Crystal; Space group; System; Theory; Remark; Result
Hg at the Σ7 (321)[-111] symmetric tilt grain boundary in fcc Al; -; one solute atom per 1.19 nm²; DFT (r2SCAN); not checked against measurements; free-surface segregation energy from a substitutional site in bulk Al (negative if bound) (solute at its most stable site on either fracture surface) -1.11 eV
one Mo atom on free-standing monolayer 1H-MoSe2 with two Se vacancies, one in each face and as close as they can be; -; where it lands, in a periodic sheet of 79 atoms; r2SCAN+rVV10; -; "highest filled level relative to the vacuum (on the atom's side) -5.03 eV; lowest empty level relative to the vacuum (on the atom's side) -4.27 eV"
the reaction IrO3* → IrO2* + O* on Ir(211); -; -; optB88-vdW//rev-vdW-DF2; this method puts whole depositions too far uphill; reaction energy (each species adsorbed separately) -1.39 eV
one Fe atom on free-standing monolayer 1H-MoSe2 with one Se vacancy in the upper face; -; where it lands from above, in a periodic sheet of 80 atoms; HSE06+rVV10 on r2SCAN+rVV10 geometries; -; "highest filled level relative to the vacuum (on the atom's side) -5.13 eV; lowest empty level relative to the vacuum (on the atom's side) -4.20 eV"
GdScO3; Pnma; -; DFT (LDA); -; static dielectric constant (at 0 K) 24.0
Y,Ti-codoped m-ZrO2 (P21/c), 12.5% Y and 6.25% Ti per cation site, compensating V_O on 3.12% of O sites; -; stress-free, one quasi-random Zr26Y4Ti2O62 cell; hybrid DFT (HSE06); not checked against measurements; mean optical permittivity 4.39
Si3Ge (P-4m2) with As on 2.08% of the Ge sites (2.5×10²⁰ cm⁻³); -; ordered alloy, periodic array of neutral dopants, at the undoped r2SCAN lattice, no spin-orbit coupling; DFT (r2SCAN); "the same calculation in HSE06 missed its lab check; the sampled k-points may miss some valleys"; "optical effective mass (undoped host with as many electrons in jellium) 0.436 m_e; unscreened plasma energy (undoped host with as many electrons in jellium) 0.892 eV"
charge-compensated La/Si co-doped polar orthorhombic ZrO2 (Pca2_1) with La on 6.25% and Si on 3.12% of cation sites and vacancies on 1.56% of O sites; -; stress-free, one quasi-random Zr29La2SiO63 cell, uniform polarization reversal through the tetragonal structure; r2SCAN+rVV10; "not checked against measurements; probably an upper bound"; switching barrier 33.2 meV per formula unit
gaseous InCl2(Me-amd); -; name: dichloro(N,N'-dimethylacetamidinato)indium; binary-encounter-Bethe (BEB) theory on Hartree-Fock orbitals with an ωB97M-V threshold; not checked against measurements; "electron-impact ionization rate coefficient (Maxwellian electrons, kT = 2 eV) 5.2e-16 m³/s; electron-impact ionization rate coefficient (Maxwellian electrons, kT = 3 eV) 4.1e-15 m³/s; electron-impact ionization rate coefficient (Maxwellian electrons, kT = 5 eV) 2.8e-14 m³/s; electron-impact ionization rate coefficient (Maxwellian electrons, kT = 10 eV) 1.5e-13 m³/s"
Mg3Hg; No. 155; r2SCAN structure; PBEsol + Boltzmann transport with a constant mean free path; not checked against measurements; "transverse orbital magnetoresistance Δρ/ρ (averaged over three axes, with field times mean free path at 100 T nm) 10 %; transverse orbital magnetoresistance Δρ/ρ (averaged over three axes, with field times mean free path at 1000 T nm) 160 %; longitudinal orbital magnetoresistance Δρ/ρ (averaged over three axes, with field times mean free path at 100 T nm) 5.6 %; longitudinal orbital magnetoresistance Δρ/ρ (averaged over three axes, with field times mean free path at 1000 T nm) 65 %"
gaseous WF5; -; name: tungsten pentafluoride; ωB97X-D3(BJ); -; "Hirshfeld charge on the W atom 0.94 e; least positive Hirshfeld charge on one F atom -0.24 e; most positive Hirshfeld charge on one F atom -0.14 e; Hirshfeld spin population on the W atom 0.77; lowest Hirshfeld spin population on one F atom 0.00; highest Hirshfeld spin population on one F atom 0.07"
hydroxylated low-cristobalite SiO2(101) with 4.9 non-geminal silanols per nm²; -; "etch step (*NH)(*O)2SiF + CH3F(g) → (*O)2SiF2···*NH(CH3) (CH3F adding across the Si-N back bond; NH in place of one of the site's O neighbours), 1.63 nm² cell"; HSE06-D3(BJ)//r2SCAN+rVV10; not checked against measurements; "adsorption energy before reaction (negative if bound) -0.31 eV; reaction energy (from the separated reactants to the product) -0.42 eV"
amorphous In-Ga-Zn-O (In:Ga:Zn = 2:1:2); -; "Zn atom (neighbours O at 1.93, 1.95 and 1.98 Å; H at 1.64 Å; nearest metal In at 2.82 Å; 1.64 Å from the defect) at interstitial H (charge -1; as H on metal; nearest metals Zn at 1.6 Å, In at 2.0 Å, Zn at 2.8 Å, Zn at 3.5 Å and Zn at 3.6 Å)"; HSE06 on r2SCAN geometries; "such values missed their lab check; a learned potential made the glass; usually not the lowest form at this charge"; "quadrupole coupling C_Q of ⁶⁷Zn -19.0 MHz; field-gradient asymmetry η 0.80"
amorphous InGaZnO4 (a-InGaZnO4); -; "In atom (bonded to 5 O; 3.82 Å from the defect) at interstitial H (charge -1; as a hydroxyl; nearest metals Zn at 2.2 Å, Ga at 2.4 Å, Ga at 2.6 Å, In at 2.7 Å and Ga at 3.1 Å)"; HSE06 on r2SCAN geometries; "such values missed their lab check, which had only other elements; a learned potential made the glass; the structure isn't a minimum in HSE06; metals trap two of the electrons, and in HSE06 such forms are almost never as stable as charge +1; includes a lasting rearrangement of the glass"; quadrupole coupling C_Q of ¹¹⁵In -64 MHz
gas-phase dissociative electron attachment e⁻ + Sn(iPr)(NMe2)3 → Sn(NMe2)3⁻ + iPr; -; -; PBE0-D3(BJ)//ωB97X-D3(BJ); not checked against measurements; thermochemical threshold energy at 0 K 0.04 eV
Co(cyclo[CCHCHCHCH]) adsorbed on Co/Si-terminated CoSi(100); -; -; rev-vdW-DF2; -; "net Bader charge on the adsorbate -0.44 e; work function change on adsorption (one adsorbate per 1.17 nm²) -0.28 eV; highest harmonic wavenumber of the adsorbate 3140 cm-1"
otherwise H-covered Si(001)-2×1, with one Ge atom just under the site; -; reaction Cl* + H* → HCl(g) (recombinative desorption) at the two atoms of one dimer (Si-Cl and Si-H), 2.36 nm² cell; ωB97M-V//r2SCAN+rVV10; "r2SCAN+rVV10 missed its lab check on barriers; no saddle was found"; activation barrier 3.17 eV
4H-SiC; -; S dopant on a Si site (S_Si), in its lowest form at each charge; hybrid DFT (HSE06); "the same atoms are lower as another defect; not checked against measurements"; "transition level above valence band (+2/+1) 2.05 eV; pressure coefficient of the transition level's height above the valence band (+2/+1) 31 meV/GPa; pressure coefficient of the transition level's depth below the conduction band (+2/+1) -28 meV/GPa"
Si vacancy defect near the (001) Si/HfO2 interface; -; 8.5 Å into the Si from interface 1, the upper (001) face of Si against HfO2, at a site bonded to 4 Si; HISS; "one site in one model; shallow levels aren't counted; the defect moves or rebonds away from this site"; "stable charge with the Fermi level at the VBM of Si 1 e; stable charge with the Fermi level at the CBM of Si -1 e"
Si; -; N–Sb defect pair (N_i–Sb_Si), net spin 1 μB at charge +1 and 0 μB at charge 0; DFT (r2SCAN); such values missed their lab check; "relaxation energy (charge +1, from the geometry of charge 0) 0.30 eV; Huang Rhys factor (charge +1, from the geometry of charge 0) 27; effective phonon energy (charge +1, along the +1/0 configuration coordinate) 11 meV; relaxation energy (charge 0, from the geometry of charge +1) 0.42 eV; Huang Rhys factor (charge 0, from the geometry of charge +1) 19; effective phonon energy (charge 0, along the +1/0 configuration coordinate) 22 meV"
atomic O adsorbed on chlorinated monoclinic HfO2(-111), with 2.3 terminal Cl and 6.9 bridging Cl per nm²; -; coverage 0.76 per nm²; r2SCAN+rVV10; a bond of the surface opens; shortest bond from adsorbate O to surface Hf 2.01 Å
isolated neutral C–La atom pair; -; lowest electronic state found, the interaction energy over the bare nuclei's repulsion; scalar-relativistic r2SCAN; "not checked against measurements; r2SCAN's free La atom has a configuration that isn't the lowest in CCSD(T)"; "screening function (0.8 Å apart) 0.0240; screening function (0.9 Å apart) 0.0168; screening function (1 Å apart) 0.0113; screening function (1.1 Å apart) 0.00721; screening function (1.2 Å apart) 0.00423; screening function (1.3 Å apart) 0.00212"
MoSi2; No. 139; free-standing 0.68 nm thick (110) film, 3 atomic layers, with 5.6 F atoms/nm² adsorbed in an ordered layer on the top face; DFT (r2SCAN); this method missed its lab check on elements' work functions; work function (mean of the top and bottom faces) 4.87 eV
single Hf atom on suspended single-layer 1H-WS2 with one V_S in the top face; -; where it lands from above; r2SCAN+rVV10; -; "Bader charge of Hf 1.32 e; Hirshfeld moment of Hf 0.00 μB; net spin moment 0 μB; shortest Hf-W distance 2.70 Å"
aqueous cleavage of the Hf-O bond of HfF3-OSi(OH)3 (a cluster model of a silicate of Hf) by acid hydrolysis with H3O⁺; -; 3 further explicit waters, etchant at 1 mol/L, hydrolysis; ωB97M-V/C-PCM//B3LYP-D4; "this method missed its lab check; includes the metal's uptake of water; the metal may hold too few waters; forms with a further bridge, which can be much lower, were left out"; "Gibbs energy of the reactant complex relative to the separated reactants (25 °C) -83.6 kJ/mol; Gibbs energy of the transition state relative to the separated reactants (Hf-O breaks, 25 °C) -52.5 kJ/mol; Gibbs energy of the product complex relative to the separated reactants (25 °C) -88.2 kJ/mol"
an isolated pair of neutral P and Sb atoms; -; lowest electronic state found, head-on collision, by centre-of-mass energy; scalar-relativistic ωB97M-V; "not checked against measurements; the basis may hold a barely bound electron too tightly"; distance of closest approach (at 3000 eV) 0.3811 Å
gas-phase reaction between MoO2Br2 and HCHO yielding the addition product Mo(HCOO)(OH)Br2; -; -; CCSD(T)//ωB97X-D3(BJ); "not checked against measurements; its basis overbinds saddles with such heavy atoms, so the barrier is probably too low"; transition-state enthalpy at 298 K (relative to the separated reactants, triplet path, step 2 of 2) 274.1 kJ/mol
bare C54-TiSi2(001) slab; -; "tricarbonyl(trimethylenemethane)ruthenium adsorbed on a full inhibitor layer of aniline (bound by aniline → C6H6N* + H*; 4.5 per nm²), less one molecule per cell,, 1.57 nm² cell, gas at 10 Pa"; transition-state theory on optB88-vdW//r2SCAN+rVV10; "not checked against measurements; the slab has a lower form; with estimated vibrations"; log10 of the equilibrium fractional coverage by the intact molecule, ignoring reactions (250 °C) -6.5
surface decomposition of CH3C(CH3)N* to CH3C(CH2)N* + H* on the Si termination of TaSi2(10-12); -; -; r2SCAN+rVV10//rev-vdW-DF2; "not checked against measurements; the surface itself rearranges"; reaction energy (each species adsorbed separately) -0.12 eV
acetic acid attack in water that cleaves the Si–O bond of a Si(OSiH3)(OH)2-OSiH3 cluster used to model SiO2; -; 3 further explicit waters, etchant at 1 mol/L, associative path; ωB97M-V/SMD//B3LYP-D4; this method missed its lab check; "gas-phase electronic part of the Gibbs energy barrier at 25 °C -7.2 kJ/mol; continuum solvation part of the Gibbs energy barrier at 25 °C 14.6 kJ/mol; zero-point part of the Gibbs energy barrier at 25 °C 9.6 kJ/mol; thermal enthalpy part of the Gibbs energy barrier at 25 °C -2.9 kJ/mol; entropic (-TΔS) part of the Gibbs energy barrier at 25 °C 63.5 kJ/mol"
the reaction CH3C* → CH2C* + H* on Si-terminated Mo3Si(110); -; -; RPBE//rev-vdW-DF2; not checked against measurements; reaction energy (each species adsorbed separately) 0.46 eV
the aqueous cleavage of the Si-H bond of Si(SiH3)(OH)2-H (a cluster model of silicon) by F⁻; -; 3 further explicit waters, etchant at 1 mol/L, associative path; PBE0-D3(BJ)/SMD//B3LYP-D4; this method missed its lab check; Gibbs energy of the product complex relative to the separated reactants (25 °C) -60.3 kJ/mol